Simulation summary

Ba1 O4 Sn3 (P-62c), Li-for-Sn substitution (Li(Sn)), 1 of 12 replaced by PET-OMat-S (machine-learned potential) -> substitution energy -0.4 eV
wurtzite InP (P6_3mc), As-for-P substitution (As(P)), 1 of 18 replaced by r2SCAN+SOC (remark: doubtful: it includes the strain energy of another functional's geometry) -> substitution energy 0.0 eV
Co2 In1 Mn1 N1 (P2/m), Bi-for-In substitution (Bi(In)), 1 of 6 replaced by PBEsol+DMFT (remark: not the ground state) -> highest long-lived on-site d-electron moment in the paramagnetic (PM) phase 3.026 μ_B, highest instantaneous on-site magnetic moment of the d electrons 3.293 μ_B
Mg1 Sn2 Y1 (P4/mmm), neutral Mg antisite on the Sn site (Mg(Sn)), 32-atom supercell by HSE06 hybrid DFT -> density of electronic states g(E) within roughly 0.4 eV on either side of the Fermi level 0.411 states/eV per atom
As3 W2 (C2/m), Ir-for-W substitution (Ir(W)) (8-fold site), 1 of 12 replaced by r2SCAN meta-GGA -> lattice parameter a 13.34 Å, b-axis lattice constant 3.326 Å, c 9.627 Å, average of the 8 shortest interatomic distances from the doping site 2.659 Å, relative change in volume per atom 0.146 %
Ge3 Hf2 Ni4 Si1 Ti2 (Cm) by r2SCAN meta-GGA (remark: doubtful) -> electron effective mass m* 0.79 m_e
Bi2 Ge1 S4 (R-3m) by r2SCAN+rVV10 -> lattice parameter a 3.958 Å, c 37.57 Å, mass density 6.046 g/cm³, average nearest-neighbor distance 2.720 Å, average spacing between adjacent layers 12.52 Å
Cd6 S7 Zn1 (F222), Ga-for-Cd substitution (Ga(Cd)) (site 1 of 3), 1 of 12 replaced by r2SCAN meta-GGA -> substitution energy 1.2 eV
Ag1 Ba1 F1 S1 (P4/nmm), (100) surface plane, slab thickness = 12.6 Å by HISS -> theoretical energy gap 2.8 eV
Hf1 S2 Se3 Sn2 Te1 (Cm) by HSE06+D3(BJ) -> theoretical energy gap 0.0 eV
Mg1 Rh2 Zn3 (P2_1/m), (010) surface plane, slab thickness = 8.1 Å by SevenNet-0 (machine-learned potential) -> surface energy γ 1.3 J/m2
Al3 Fe2 Si1 (Fd-3m), Pt-for-Fe substitution (Pt(Fe)), 1 of 8 replaced by GGA-PBEsol -> substitution energy -0.5 eV
Be1 H2 (I-42d), (110) surface plane, slab thickness = 5.6 Å by GGA-PBEsol -> surface energy γ 1.0 J/m2
Ca2 Sr1 Zn3 (P4/mmm) by r2SCAN meta-GGA -> volume per atom 26 Å^3/atom
Al4 Ni3 Ru1 (Cmmm), Ir-for-Ru substitution (Ir(Ru)), 1 of 4 replaced by SevenNet-l3i5 (machine-learned potential) -> substitution energy -0.4 eV
Co3 Mo1 Si5 (P3m1), (11-20) surface plane, slab thickness = 5.7 Å by r2SCAN meta-GGA -> E_vac − EF 4.8 eV